DFT results

Formula  Symmetry  System  Functional  Result
NiPtTe10  C2/m  -  HISS  density of states within about 0.4 eV of the Fermi level 0.272 states/eV per atom
Nb3W6Ta2Mo  Immm  -  GGA-PBEsol  density of states within about 0.4 eV of the Fermi level 0.568 states/eV per atom
NbW2MoS8  P3m1  -1.2% [1-100] uniaxial strain  rev-vdW-DF2  density of states within about 0.4 eV of the Fermi level 0.202 states/eV per atom
TaFe2B  Cmcm  -  r²SCAN  density of states within about 0.4 eV of the Fermi level 0.565 states/eV per atom; spin polarisation near the Fermi level -13.33 %; shear modulus (Hill average) 145.1 GPa; Young's modulus (Hill average) 358.3 GPa; largest spin moment on one atom 2.041 μB; Poisson's ratio (Hill average) 0.234
NbWAl10  P312  -  HSE  density of states within about 0.4 eV of the Fermi level 0.242 states/eV per atom; shear modulus (Hill average) 97.72 GPa; Young's modulus (Hill average) 233.0 GPa; elastic constant C11 244.9 GPa; elastic constant C12 63.79 GPa; elastic constant C13 61.44 GPa
Fe3Pt2PdNi6  Pmm2  under 2.5 GPa pressure  r²SCAN  density of states within about 0.4 eV of the Fermi level 0.657 states/eV per atom; spin polarisation near the Fermi level -57.29 %; largest spin moment on one atom 3.320 μB
Hf2Zn3Si  Fmmm  -  r²SCAN+SOC  density of states within about 0.4 eV of the Fermi level 0.297 states/eV per atom
As4Te3  R-3m  -  r²SCAN+D4  density of states within about 0.4 eV of the Fermi level 0.195 states/eV per atom